Computed values

[BEEF-vdW] orthorhombic ScZnVO4 [Imma], nitrogen substitutional on oxygen (next to 2 Sc, 1 V and 1 Zn), 1 of 16 replaced (remark: doubtful: the cells may differ in a second way, such as a distortion that only some of them made, so their differences needn't come from the stated change): electronic DOS in a window of about ±0.4 eV centered on the Fermi energy = 0.281 states/eV per atom
[optB88-vdW] Hf4O [C2/c]: electronic DOS in a window of about ±0.4 eV centered on the Fermi energy = 0.609 states/eV per atom
[HSE12s] monoclinic Zr5P2Se4 [C2/m], neutral phosphorus self-interstitial, 33 atoms per supercell: electronic DOS in a window of about ±0.4 eV centered on the Fermi energy = 0.313 states/eV per atom
[AM05] tetragonal NbCo4Al5 [P4/mmm], neutral niobium vacancy, 40 atoms per supercell: electronic DOS in a window of about ±0.4 eV centered on the Fermi energy = 0.506 states/eV per atom
[DFT-r2SCAN] tetragonal NbWMo14 [P4/mmm], neutral molybdenum vacancy (site 4 of 5), 32 atoms per supercell: electronic DOS in a window of about ±0.4 eV centered on the Fermi energy = 0.576 states/eV per atom
[TM] tetragonal SrRh2B2N [I4/mmm], neutral boron-on-nitrogen antisite defect, 30 atoms per supercell: electronic DOS in a window of about ±0.4 eV centered on the Fermi energy = 0.334 states/eV per atom
[DFT-HSE06] orthorhombic TiIrGe [Pnma]: electronic DOS in a window of about ±0.4 eV centered on the Fermi energy = 0.510 states/eV per atom
[optB86b-vdW] rhombohedral Pt3NiSe8 [R-3m]: electronic DOS in a window of about ±0.4 eV centered on the Fermi energy = 0.261 states/eV per atom
[r2SCAN-L] orthorhombic ZrRuAl [Cmcm], neutral ruthenium vacancy, 36 atoms per supercell: electronic DOS in a window of about ±0.4 eV centered on the Fermi energy = 0.628 states/eV per atom
[GAM] trigonal V3Mo5N8 [P-3m1], neutral molybdenum vacancy (site 2 of 3), 32 atoms per supercell: electronic DOS in a window of about ±0.4 eV centered on the Fermi energy = 0.484 states/eV per atom
[DFT-PBEsol] In5As2Sb3 [C2/m]: electronic DOS in a window of about ±0.4 eV centered on the Fermi energy = 0.531 states/eV per atom
[DFT (LDA)] La3InGa [Fmmm]: electronic DOS in a window of about ±0.4 eV centered on the Fermi energy = 0.862 states/eV per atom